Computed values

## Ga$_{2}$BiS$_{4}$ [P4/nnc], $\mathrm{N_{S}}$
hybrid DFT (HSE06) results
remark: further charges may be stable
(-/+) defect level above the top of the valence band: 0.69 eV
(-/+) defect level below the bottom of the conduction band: 2.61 eV

## Fe$_{2}$B(0 0 1) surface [Fddd], terminated by 2 Fe, with Fe beneath and, on the other side, Fe-terminated, with 2 B beneath
DFT (r2SCAN) results
average surface energy of the two slab faces: 3.00 J/m²
average isotropic surface stress (positive = tensile): 2.2 N/m